Compound & Space group & Functional & Volume [Å³/atom] \\
\hline
ZrHfO2S2 & R-3m & r2SCAN+rVV10 & 16.6 \\
cubic double perovskite TaBiBa2O6 & - & r²SCAN & 15.9 \\